Computed values

Compound; Space group; Method; Remark; ω_max(Γ) [cm⁻¹]
BaLaAgS₃; Cmcm, #63; GGA-PBEsol; without LO-TO splitting; 270